Simulation summary

According to HSE, Zr on Al's site next to a vacancy of Al in wurtzite AlN (space group P63mc) (charge +1, spin 3/2, about Cs symmetry, nucleus: Al with 4 N at 1.87 to 1.88 Å, 1.88 Å from the atom with the most spin, mean of 2 alike) (remark: the ground state is unsure) has an e²qQ/h of ²⁷Al of 2.92 MHz, an asymmetry of the EFG tensor of 0.87, a net unpaired spin inside the atomic Voronoi polyhedron of 0.000 electrons, a s contribution to the site's PAW-sphere spin magnetisation of -0.003 electrons, an integrated p spin density inside the atomic PAW sphere of -0.005 electrons and a d-projected spin magnetization within the atom's PAW sphere of 0.004 electrons. At the HSE level, Ca on Al's site next to Ge on Al's site in α-Al2O3 (space group R-3c) (charge +2, spin 1, about C1 symmetry, nucleus: Al with 6 O at 1.80 to 2.19 Å, 2.19 Å from the atom with the most spin) shows an e²qQ/h of ²⁷Al of -6.77 MHz, an asymmetry of the EFG tensor of 0.83, a net unpaired spin inside the atomic Voronoi polyhedron of -0.006 electrons, a s contribution to the site's PAW-sphere spin magnetisation of -0.003 electrons, an integrated p spin density inside the atomic PAW sphere of -0.004 electrons and a d-projected spin magnetization within the atom's PAW sphere of -0.001 electrons.